Calculations on tetrakis(dimethylamido)hafnium adsorbed on a full inhibitor layer of octylphosphonic acid (bound by OctPO3H2 → PC8H18O3* + ½ H2; 5.4 per nm²) on Cu (111), bare (1.48 nm² cell, gas at 10 Pa) with transition-state theory on r2SCAN+rVV10 (remark: not checked against measurements; with estimated vibrations) yield a log10 of the equilibrium fractional coverage by the intact molecule at 250 °C, ignoring reactions of -10.8.

With transition-state theory on optB88-vdW//r2SCAN+rVV10, we obtain for trimethylgallium adsorbed on a full inhibitor layer of (dimethylamino)trimethylsilane (bound by SiMe3(NMe2) + H* → SiC3H9* + C2H7N; 2.8 per nm²) on amorphous SiO2 film surface with an areal OH density of 4.1/nm² (1.45 nm² cell, gas at 10 Pa) (remark: not checked against measurements; one patch of a glass that a learned potential made; the slab has a lower form; with estimated vibrations) a log10 of the equilibrium fractional coverage by the intact molecule at 250 °C, ignoring reactions of -6.2.

With transition-state theory on r2SCAN+rVV10, we obtain for bis(tert-butylimido)bis(dimethylamido)molybdenum adsorbed on a full inhibitor layer of aniline (bound by aniline → C6H6N* + ½ H2; 2.7 per nm²), less one molecule per cell, on W (110), bare (1.48 nm² cell, gas at 10 Pa) (remark: not checked against measurements; with estimated vibrations) a log10 of the equilibrium fractional coverage by the intact molecule at 250 °C, ignoring reactions of -4.7.

With transition-state theory on r2SCAN+rVV10, we obtain for Si2Cl6 adsorbed on a full inhibitor layer of aniline (bound by aniline → C6H6N* + ½ H2; 4.5 per nm²) on clean TiN(100) (1.78 nm² cell, gas at 10 Pa) (remark: not checked against measurements; its electronic state is in doubt; with estimated vibrations) a log10 of the equilibrium fractional coverage by the intact molecule at 400 °C, ignoring reactions of -10.9.

With transition-state theory on rev-vdW-DF2//r2SCAN+rVV10, we obtain for tetrakis(dimethylamido)hafnium adsorbed on a full inhibitor layer of (dimethylamino)dimethyl(3,3,3-trifluoropropyl)silane (bound by SiMe2(C2H4CF3)(NMe2) + H* → SiC5H10F3* + C2H7N; 1.7 per nm²), less one molecule per cell, on amorphous HfO2 film surface with an areal OH density of 6.7/nm² (1.19 nm² cell, gas at 10 Pa) (remark: not checked against measurements; one patch of a glass that a learned potential made; with estimated vibrations) a log10 of the equilibrium fractional coverage by the intact molecule at 250 °C, ignoring reactions of -5.7.